reaction Ru(C2H5)(Cp)* → Ru(Cp)* + C2H5* on Ru(10-11) by harmonic transition-state theory on optB88-vdW//rev-vdW-DF2 (remark: the same calculation in rev-vdW-DF2 missed its lab check on barriers; the barrier may be far too high, as the path may not begin at the reactant's lowest pose) => log10 of the forward rate constant in s⁻¹ (200 °C) 5.4, log10 of the forward rate constant in s⁻¹ (300 °C) 6.7, log10 of the forward rate constant in s⁻¹ (400 °C) 7.7, log10 of the backward rate constant in s⁻¹ (300 °C, per site at unit coverages) 2.9
Mo(CH₂CHCHCH₂)₂* → Mo(CH₂CHCHCH₂)* + CH₂CHCHCH₂* on Mo(110) by harmonic transition-state theory on r2SCAN+rVV10//rev-vdW-DF2 (remark: the same calculation in rev-vdW-DF2 missed its lab check on barriers; the barrier may be too low, as DFT didn't follow the whole path; the barrier may be far too high, as the path may not begin at the reactant's lowest pose) => log10 of the forward rate constant in s⁻¹ (200 °C) 0.9, log10 of the forward rate constant in s⁻¹ (300 °C) 3.0, log10 of the forward rate constant in s⁻¹ (400 °C) 4.5, log10 of the backward rate constant in s⁻¹ (300 °C, per site at unit coverages) 1.6
dissociation step *CCO → *CO + *C on the (211) facet of Rh by harmonic transition-state theory on RPBE//rev-vdW-DF2 => log10 of the forward rate constant in s⁻¹ (200 °C) 8.8, log10 of the forward rate constant in s⁻¹ (300 °C) 9.6, log10 of the forward rate constant in s⁻¹ (400 °C) 10.2, log10 of the backward rate constant in s⁻¹ (300 °C, per site at unit coverages) 0.4
AlH(CH₃)₂I* → AlH(CH₃)I* + CH₃* on Al-terminated θ-CuAl₂(001) by harmonic transition-state theory on r2SCAN+rVV10//rev-vdW-DF2 (remark: the same calculation in rev-vdW-DF2 missed its lab check on barriers) => log10 of the forward rate constant in s⁻¹ (200 °C) 5.9, log10 of the forward rate constant in s⁻¹ (300 °C) 6.8, log10 of the forward rate constant in s⁻¹ (400 °C) 7.5, log10 of the backward rate constant in s⁻¹ (300 °C, per site at unit coverages) 4.6